formula  space group  system  functional  mean outward shift of the defect site's first shell of neighbours [Å]  largest shift of a host atom [Å]
Bi2Mg2Sr  P-3m1, #164  neutral magnesium vacancy (VMg), cell size N_atoms = 30  r2SCAN  -0.030  0.095
rhombohedral germanium selenide  R3m, #160  neutral selenium vacancy (VSe), cell size N_atoms = 32  rev-vdW-DF2  -0.106  0.701
MoW7  P-4m2, #115  neutral tungsten-on-molybdenum antisite defect (WMo), cell size N_atoms = 32  r2SCAN  0.000  0.013
GaIn3Se2S2  P3m1, #156  neutral indium vacancy (VIn) (site 2 of 3), biaxially strained by +1.5% in the (0001) plane, cell of 32 atoms  PBE+D3(BJ)  -0.775  1.347
YN  P63/mmc  neutral Y vacancy, 48-atom cell  r2SCAN  0.267  0.311
MoWTe4  P-6m2, #187  neutral tellurium vacancy (VTe) (next to 3 Mo), cell size N_atoms = 24  rev-vdW-DF2  -0.079  0.099
ZnMg5O6  C2/m, #12  neutral oxygen vacancy (VO) (next to 5 Mg and 1 Zn), cell size N_atoms = 24  PBE  -0.020  0.519
W2TaSi6  Fmmm, #69  neutral silicon-on-tungsten antisite defect (SiW), cell size N_atoms = 27  PBE  0.046  0.224